Calculated properties

Mo(110)-(2×1)-O (0.5 ML, threefold hollow sites), reaction aniline → NHPh* + H* (by N-H scission, with the H going to the surface's O), 1.12 nm² cell, gas at 10 Pa by transition-state theory on optB88-vdW//r2SCAN+rVV10 (remark: r2SCAN+rVV10 missed its lab check on sticking probabilities; the product can fall back, so it assumes a further step that takes 1 s; with estimated vibrations) -> base-10 logarithm of the per-site net rate in s⁻¹ at 150 °C, assuming no competing reactions -5.4, base-10 logarithm of the per-site net rate in s⁻¹ at 250 °C, assuming no competing reactions -6.2, base-10 logarithm of the per-site net rate in s⁻¹ at 350 °C, assuming no competing reactions -7.5, base-10 logarithm of the per-site net rate in s⁻¹ at 450 °C, assuming no competing reactions -8.5